Calculated properties

| crystal | space group | case | theory | remark | result |
|---|---|---|---|---|---|
| zircon-type LuVO4 | I41/amd | (101) surface, ending in Lu over 2 O, from the bulk band edges | hybrid DFT (HSE06) | - | EA 2.56 eV |
| okayamalite (Ca2SiB2O7) | - | Li_Ca, optimal growth conditions for forming the defect | r²SCAN with HSE06 band edges | further charges may be stable | energy of defect formation with the Fermi level at the gap centre -0.28 eV |
| Ba3TiS5 | I4/mcm | Al on Ti's site | r²SCAN+rVV10 with HSE06 band edges | further charges may be stable | emission bandwidth at 300 K for electron capture by a center of charge 0 0.40 eV |
| anatase TiO2 | - | Y_Ti-N_O pair | DFT (r2SCAN) | N_O–Y_Ti(+6) may not be converged; the host may rearrange around N_O–Y_Ti(+6); the host may rearrange around N_O(+7); N_O(+7) may not be converged | pairing energy for N_O^{+7} + Y_Ti^{-1} -> (N_O–Y_Ti)^{+6} (> 0 is attractive) 0.23 eV |
| Ba2Cu2Cd2S5 | C2/m | (001) surface, ending in half a plane of S over S and Ba | DFT (r2SCAN) | - | mean in-plane tensile surface stress 0.2 N/m |
| rutile SnO2 | P4_2/mnm, #136 | La_Sn | r²SCAN with HSE06 band edges | further charges may be stable | ZPL position for electron capture by a center of charge 0 1.89 eV; relaxation energy E_rel (electron capture, initial charge 0) 1.09 eV; mean phonon energy ħω for electron capture at q = 0 57 meV; lower limit of the Huang-Rhys parameter for electron capture at q = 0 19.3; classical activation energy for non-radiative electron capture by a centre of charge 0 0.15 eV; photoluminescence peak energy for radiative recombination of a conduction-band electron with the defect in charge state 0 0.80 eV |
| MgxTb1−xS (x = 0.233) | Fm-3m, #225 | random alloy | DFT (r2SCAN) | - | mixing energy per atom (ΔE_mix) 49.8 meV per atom; interaction parameter of mixing Ω_mix 0.557 eV per shared site; volumetric mass density 6.43 g cm⁻³; volume in excess of the Vegard's law prediction 1.2 % |
| Al4Y2Sr6O15 | C2, #5 | (2 0 -1) face, half a plane of Sr termination above O, from the bulk band edges | hybrid DFT (HSE06) | - | EA 0.06 eV |
| Al2SiTe | I-42d, #122 | H_i | r²SCAN+rVV10 with HSE06 band edges | - | transition level ε(-1/+1) measured from the VBM 0.77 eV; transition level ε(-1/+1) measured down from the CBM 0.82 eV |
| HgBa2S3 | Pnma, #62 | (1 0 1) face, Ba termination above S, S and S, from the bulk band edges | r²SCAN+rVV10 | - | EA 1.87 eV |
| BiCuW2O8 | P-1 | interstitial O | r²SCAN with HSE06 band edges | further charges may be stable | number of unpaired electrons in the -1 charge state 1; number of unpaired electrons in the -2 charge state 0.00 |
| Zr3Cu | P4/mmm | (001) surface, ending in Zr over Zr and Zr | DFT (r2SCAN) | - | work function 3.74 eV |